First-principles data

Within transition-state theory on optB88-vdW//r²SCAN+rVV10, the reaction O-H* + RuO4 → O-RuO3(OH)* at a full inhibitor layer of octylphosphonic acid (bound by OctPO3H2 + OH* → PC8H18O3* + H2O; 4.1 per nm²), less one molecule per cell, on amorphous SiO2 surface with an OH density of 4.1 nm⁻² (1.45 nm² supercell, gas pressure 10 Pa) (remark: not checked against measurements; an unconfirmed saddle; one patch of a glass that a learned potential made; the reference layer relaxed to a lower form; the slab has a lower form; with estimated vibrations) is found to have a lg(k/s⁻¹) for the reaction starting from the adsorbed state, 250 °C of -1.7.